InNHF(100) slab (P21, No. 4) by r2SCAN+rVV10 → semi-local DFT ionization potential (IP) 6.93 eV, CBM depth below vacuum (semi-local functional) 5.09 eV
Li2MgNi3O8 (P4332, No. 212) by DFT-r2SCAN → formation energy from the elements -1.59 eV per atom
CdZnSe2 (P-4m2) by r2SCAN+rVV10 → volume 25.3 Å³ per atom
Mn13Si2I24 (P-3, No. 147) by r2SCAN+U+rVV10 → rigidity modulus 10 GPa, Young's modulus 26 GPa